{"formula": "SbAs3Se6", "sg": "P21/m", "case": "-1.6% uniaxial strain along [100]", "xc": "r2SCAN+D3(BJ)", "atomic volume [Å³ per atom]": 25.4}
{"formula": "ZrTiSe2H2Br2", "sg": "R3m", "xc": "LDA", "computed bandgap energy [eV]": 1.13}
{"formula": "W3S2Se4", "sg": "P3m1", "case": "+1% uniaxial deformation along [11-20]", "xc": "sX-LDA", "computed bandgap energy [eV]": 0.95}
{"formula": "WMnFeGa", "sg": "P4222", "xc": "N12", "near-Fermi-level density of states (DOS, window half-width ≈ 0.4 eV) [states/eV per atom]": 0.571, "ΔE relative to the F-43m configuration [meV atom⁻¹]": 77.01}
{"formula": "BaCaPb", "sg": "Pnma", "case": "at 3 gigapascals", "xc": "r2SCAN", "atomic volume [Å³ per atom]": 35.6}
{"formula": "GaAlBP3", "sg": "Cm", "case": "at the lattice parameters of GaAlBAs3", "xc": "PBEsol", "polycrystalline shear wave velocity [km s⁻¹]": 4.435, "θD^el [K]": 539.0}
{"formula": "Ba2SnTe3", "sg": "C2/c", "case": "(001) biaxial strain, ε = +1.5%", "xc": "r2SCAN", "remark": "doubtful", "electron effective mass [mₑ]": 0.34}
{"formula": "Ag8SbP2", "sg": "C2/m", "case": "at the lattice parameters of Pd8SbP2", "xc": "optPBE-vdW", "near-Fermi-level density of states (DOS, window half-width ≈ 0.4 eV) [states/eV per atom]": 0.251}
{"formula": "In3GaO", "sg": "Pm-3m", "xc": "MACE-MPA-0 (machine-learned potential)", "vL (polycrystal) [km s⁻¹]": 2.559, "polycrystalline shear wave velocity [km s⁻¹]": 1.132, "θD^el [K]": 138.1}
{"formula": "Al4N2AsSb", "sg": "P-4m2", "xc": "r2SCAN", "atomic volume [Å³ per atom]": 16.5}
{"formula": "CsKSn2As2", "sg": "P3m1", "xc": "HSEsol", "computed lowest direct band-gap energy E_dir [eV]": 0.637, "mh* (harmonic average over directions) [mₑ]": 0.292}
{"formula": "C10H4As2S2", "sg": "P21/c", "xc": "HSE06+D3(BJ)", "computed bandgap energy [eV]": 1.94}